Calculated properties

Experimentally, Cr (bcc, Im-3m) has a mean surface energy of 2.2 J/m². the bcc chromium metal (001) surface (film 9.9 angstroms in thickness) was studied in r2SCAN meta-GGA (remark: doubtful: it includes the strain energy of another functional's geometry), where its surface energy equals 3.98 J/m².

the ordered Ge0.5Si0.5O2 (010) surface (Cmmm, orthorhombic) (film 6.1 angstroms in thickness) was studied in PET-OMAD-S (machine-learned potential), where its surface energy equals 0.89 J/m².

the Ti2CN (010) surface (C2/m, monoclinic) (film 7.5 angstroms in thickness) was studied in r2SCAN meta-GGA (remark: doubtful: it includes the strain energy of another functional's geometry), where its surface energy equals 3.43 J/m².

Within MACE-MPA-0+D3(BJ) (machine-learned potential), the (10-10) surface of CdZn2Se3 (P63mc) (3.5 Å film) is found to have a surface energy of 0.38 J/m².

The (11-20) surface of Mo3CrN4 (P-6m2) (7.0 Å film) was studied in DFT (PBE) (remark: doubtful), where its surface energy equals 2.21 J/m².

the Ti4SiPd (11-20) surface (P-6m2, hexagonal) (film 6.7 angstroms in thickness) was studied in PW91, where its surface energy equals 1.97 J/m².

The (11-20) surface of BaSrF2I2 (R-3m) (4.3 Å film) was studied in PET-MAD-S 1.6 (machine-learned potential), where its surface energy equals 0.18 J/m².

the cadmium antimonide (001) surface (Pbca, orthorhombic) (film 13.1 angstroms in thickness) was studied in DFT-LDA (remark: doubtful: it includes the strain energy of another functional's geometry), where its surface energy equals 0.40 J/m².